DFT results

Crystal  Space group  System  Theory  S (300 K, doping 1e+18 cm⁻³) [uV/K]  S (300 K, doping 1e+19 cm⁻³) [uV/K]  S (300 K, doping 1e+20 cm⁻³) [uV/K]  S (300 K, doping 1e+21 cm⁻³) [uV/K]
La2GeWO8  I-4  electrons in the conduction band  HSE06 + spin-orbit coupling  -660  -461  -263  -77